DFT results

crystal, system, method, remark, total energy minus that of the polar form [meV per 4-atom cell]
"an SnS-type monolayer of Ge2SSe (Ge and S above, Ge and Se below)", "in a form with the polar displacement turned along the zigzag axis, on the polar form's lattice", DFT (LDA), not checked against measurements, 51.52
monolayer SiS in the SnS structure, "in a form with the polar displacement along the diagonal, on its own relaxed lattice", DFT (LDA), "not checked against measurements; the gap closes away from the polar form, so it's sensitive to the k-mesh; the gap closes, so it's sensitive to the k-mesh", 128.97
Janus monolayer SnGeS2 of SnS type with Ge–S in the top sublayer and Sn–S in the bottom sublayer, "in a form with the polar displacement turned along the zigzag axis, on the polar form's lattice", DFT-r2SCAN, not checked against measurements, 613.82
monolayer of SnS-type Si2SeTe whose upper sublayer holds Si and Se and whose lower sublayer holds Si and Te, "in a form with the polar displacement turned along the zigzag axis, on the polar form's lattice", DFT (LDA), "not checked against measurements; rough, as the gap is nearly or fully closed; the gap closes away from the polar form, so it's sensitive to the k-mesh; the gap closes, so it's sensitive to the k-mesh", 40.30
monolayer GeSe in the SnS structure, "at -4% biaxial strain, in a form that is relaxed from a start with the two planes slid opposite ways, and the metals close together between the chalcogens, on the polar form's lattice", DFT (LDA), "not checked against measurements; the gap closes, so it's sensitive to the k-mesh", 52.37
"SnS-type single-layer PbSnSeTe (top sublayer Sn + Se, bottom sublayer Pb + Te)", "in a form with the polar displacement along the diagonal, on its own relaxed lattice", DFT (LDA), not checked against measurements, 6.24
monolayer SiSe in the SnS structure, "in a form with no polar shift, on its own relaxed lattice", r2SCAN+rVV10, "not checked against measurements; the gap closes away from the polar form, so it's sensitive to the k-mesh; the gap closes, so it's sensitive to the k-mesh", 269.16
"an SnS-type monolayer of PbGeTe2 (Ge and Te above, Pb and Te below)", "in a form with the polar displacement along the diagonal, on its own relaxed lattice", DFT-PBEsol, not checked against measurements, 9.38